Simulation summary

CuGe₁₂Si₁₆P₃ (space group P1) was studied in r²SCAN, where its static permittivity equals 15.1.
BiCoTeO₆ (space group P3̄1c) was studied in r²SCAN, where its static permittivity equals 21.9.
InSbTe3 (space group R3m) was studied in HSEsol, where its static permittivity equals 83.8.
Ba8In8O19 (space group Cm) was studied in r²SCANh, where its static permittivity equals 15.1.
Within r²SCAN, with HSE06's ε∞, Ni₃Mo₂O₈(TeO₃) (space group C2/m) is found to have a static permittivity of 9.1.
Ga₃AlN₄ (space group Cm) was studied in B3LYP, where its static permittivity equals 9.4.
perovskite YVO₃ (space group Pnma) was studied in HSEsol, where its static permittivity equals 16.8.
Within r²SCAN+U, with HSE06's ε∞, CaMo₂O₄ (space group Fd3̄m) is found to have a static permittivity of 9.5.
ZrSi₂O₆ (space group C2/c) was studied in r²SCANh, where its static permittivity equals 7.2.
Within r²SCANh, Bi₂Te₂O₅(TeO₃)₂ (space group P2₁/c) is found to have a static permittivity of 25.8.
SrSc2O4 (space group Cmcm) was studied in r²SCAN, where its static permittivity equals 20.7.
stoiberite (Cu₅V₂O₁₀) was studied in r²SCAN+U, with HSE06's ε∞, where its static permittivity equals 11.5.